Computed values

1. gas-phase reaction Al(CH3CH(CH2)CH3)I2 → Al(CH3CHCH2)I2 + CH3: CCSD(T)//PBE0-D3(BJ) (remark: not checked against measurements) molar enthalpy of reaction at 298 K 327.6 kJ/mol